A (112) slab of Mo₃Ti₂Si₃ in #87 was studied in DFT-r2SCAN, where its work function equals 3.85 eV.
Within DFT-r2SCAN, the (11-20) surface of CaPd2Cu3 in P6/mmm is found to have a work function of 4.02 eV.
Within DFT-r2SCAN, the (001) surface of Mn11Pb8 in Pnma is found to have a work function of 4.00 eV.
Within DFT-r2SCAN, a (013) slab of Fe₄Mn in #69 is found to have a work function of 3.83 eV.
Within r2SCAN+rVV10, a (011̄2) slab of ZnCu₂ in #164 is found to have a work function of 4.61 eV.
A (102) slab of D0a Ni₃Nb (no spin) was studied in r2SCAN+rVV10, where its work function equals 4.76 eV.
A (111) slab of Ni₂Mg in #227 was studied in r2SCAN+rVV10, where its work function equals 3.50 eV.
The (111) surface of ZrPd2Cu in I4/mmm was studied in DFT-r2SCAN, where its work function equals 3.97 eV.
A (213̄0) slab of Zr₅SiSb₃ in #193 was studied in DFT-r2SCAN, where its work function equals 3.94 eV.
Within DFT-r2SCAN, a (111) slab of τ-boride Co₂₀Ti₃B₆ is found to have a work function of 4.59 eV.
Within DFT-r2SCAN, a (110) slab of Mn₂LaSr₃O₈ in #38 is found to have a work function of 2.86 eV.
A (310) slab of β-Ta in #136 was studied in DFT-PBEsol, where its work function equals 4.17 eV. When Ta (body-centered cubic, Im-3m) is measured, the work function is 4.12 eV (thermionic).
Within DFT-r2SCAN, a (101̄0) slab of AuPt₂ in #164 is found to have a work function of 5.55 eV.
A (312) slab of ZnRu₄Nb₃ in #123 was studied in DFT-r2SCAN, where its work function equals 3.94 eV.
A (112̄3) slab of Pd₂₀Te₇ in #148 was studied in r2SCAN+rVV10, where its work function equals 4.80 eV.
Within DFT-r2SCAN, a (100) slab of AuSc₃N in #74 is found to have a work function of 2.81 eV.
Within DFT-r2SCAN, a (101̄0) slab of BiRhDy in #189 is found to have a work function of 3.90 eV.
Within DFT-r2SCAN, a (210) slab of Fe₅Ti in #216 is found to have a work function of 3.90 eV.
A (100) slab of TlHf₃ in #139 was studied in DFT-r2SCAN, where its work function equals 3.96 eV.
Within DFT-r2SCAN, a (010) slab of Nb₂ScO₆ in #14 is found to have a work function of 4.40 eV.
Within DFT-r2SCAN, a (130) slab of Ni₅ThSi₃ in #63 (no spin) is found to have a work function of 4.11 eV.
A (101) slab of Al₆IrPr in #123 was studied in DFT-r2SCAN, where its work function equals 3.72 eV.
A (201) slab of Cd₄Au₂Ac in #136 was studied in DFT-r2SCAN, where its work function equals 3.74 eV.
Within DFT-r2SCAN, the (100) surface of MnSi2 in P4/mmm is found to have a work function of 4.17 eV.